Calculated properties

| Formula | Symmetry | System | Functional | Energy of formation ΔE$_f$ at the BEEF-vdW level [eV atom⁻¹] | BEEF-vdW ensemble spread in E$_{form}$ [eV atom⁻¹] | Spread in the energy relative to the mixture of competing phases [meV per atom] | Proportion of ensemble members predicting it to be more stable than the competing-phase mixture [%] |
|---|---|---|---|---|---|---|---|
| tetragonal CePt$_8$ | I4/mmm | compare: mixture | BEEF-vdW | -0.423 | 0.043 | 41 | 13 |
| orthorhombic barium ferrate | Pnma | compare: mixture | BEEF-vdW | -1.828 | 0.228 | 91 | 94 |
| Pd9Zn3B | P-3m1 | compare: mixture | BEEF-vdW | -0.354 | 0.041 | 16 | 1 |
| tetragonal Ta$_4$Os | I4/m | compare: mixture | BEEF-vdW | -0.244 | 0.015 | 39 | 40 |
| Nb5Ge4 | P1 | compare: mixture | BEEF-vdW | -0.328 | 0.131 | 28 | 0.00 |
| orthorhombic CaOs$_2$B$_2$ | Fddd | compare: mixture | BEEF-vdW | -0.218 | 0.148 | 65 | 19 |
| rhombohedral Zr$_{12}$C$_8$S$_5$ | R3m | compare: mixture | BEEF-vdW | -1.159 | 0.171 | 16 | 0.00 |
| Au2Ti4N3 | P-3m1 | compare: mixture | BEEF-vdW | -1.210 | 0.173 | 27 | 39 |